When a single Ru adatom on the Cu(100) surface alloy with 25 at.% Zn in the outermost layer is calculated with transition-state theory on PBEsol with r²SCAN+rVV10's prefactor (remark: not checked against measurements; the added element's arrangement is assumed), the surface-diffusion hop rate per path, lowest-barrier direction, 25 °C is 3e-05 s⁻¹, the surface-diffusion hop rate per path, lowest-barrier direction, 100 °C is 0.082 s⁻¹, the surface-diffusion hop rate per path, lowest-barrier direction, 250 °C is 680 s⁻¹ and the surface-diffusion hop rate per path, lowest-barrier direction, 400 °C is 100000 s⁻¹. When a single Cu adatom on Ru(0001) under 1.5% of biaxial tension is calculated with transition-state theory on RPBE with r²SCAN+rVV10's prefactor (remark: not checked against measurements), the surface-diffusion hop rate per path, lowest-barrier direction, 25 °C is 3.2e+10 s⁻¹ and the surface-diffusion hop rate per path, lowest-barrier direction, 100 °C is 7.5e+10 s⁻¹. We ran transition-state theory on PBEsol with r²SCAN+rVV10's prefactor on an Ir self-adatom on Ir(111) with 25 at.% Pd in the outermost layer (remark: not checked against measurements; the added element's arrangement is assumed) and found that its surface-diffusion hop rate per path, lowest-barrier direction, 25 °C is 3.8e-10 s⁻¹, its surface-diffusion hop rate per path, lowest-barrier direction, 100 °C is 9.6e-06 s⁻¹, its surface-diffusion hop rate per path, lowest-barrier direction, 250 °C is 1.0 s⁻¹ and its surface-diffusion hop rate per path, lowest-barrier direction, 400 °C is 610 s⁻¹. When a single Cu adatom on the Mo(110) surface alloy with 25 at.% Pt in the outermost layer is calculated with transition-state theory on RPBE with r²SCAN+rVV10's prefactor (remark: not checked against measurements; the added element's arrangement is assumed), the surface-diffusion hop rate per path, lowest-barrier direction, 25 °C is 1.8e+06 s⁻¹, the surface-diffusion hop rate per path, lowest-barrier direction, 100 °C is 3.2e+07 s⁻¹, the surface-diffusion hop rate per path, lowest-barrier direction, 250 °C is 8.2e+08 s⁻¹ and the surface-diffusion hop rate per path, lowest-barrier direction, 400 °C is 5e+09 s⁻¹. We ran transition-state theory on rev-vdW-DF2 with r²SCAN+rVV10's prefactor on an isolated Cu adatom on Cl-passivated Si(111) with one Cl per top-layer Si atom (remark: the same calculation in r2SCAN+rVV10 missed its lab check on barriers; only a scale, as the barrier is under 3 kT) and found that its surface-diffusion hop rate per path, lowest-barrier direction, 250 °C is 1.6e+11 s⁻¹ and its surface-diffusion hop rate per path, lowest-barrier direction, 400 °C is 2.7e+11 s⁻¹. When a single Ru adatom on the W(110) surface alloy with 25 at.% Pd in the outermost layer is calculated with transition-state theory on r²SCAN+rVV10 (remark: not checked against measurements; a lower route may have been missed; a lower site may have been missed; the added element's arrangement is assumed), the surface-diffusion hop rate per path, lowest-barrier direction, 25 °C is 1.6e-13 s⁻¹, the surface-diffusion hop rate per path, lowest-barrier direction, 100 °C is 1.8e-08 s⁻¹, the surface-diffusion hop rate per path, lowest-barrier direction, 250 °C is 0.010 s⁻¹ and the surface-diffusion hop rate per path, lowest-barrier direction, 400 °C is 16 s⁻¹. We ran transition-state theory on r²SCAN+rVV10 with RPBE's prefactor on a single Cu adatom on Co(0001) with Ag in a quarter of its top layer (remark: not checked against measurements; the added element's arrangement is assumed) and found that its surface-diffusion hop rate per path, lowest-barrier direction, 25 °C is 84000 s⁻¹, its surface-diffusion hop rate per path, lowest-barrier direction, 100 °C is 2.6e+06 s⁻¹, its surface-diffusion hop rate per path, lowest-barrier direction, 250 °C is 1.3e+08 s⁻¹ and its surface-diffusion hop rate per path, lowest-barrier direction, 400 °C is 1.1e+09 s⁻¹.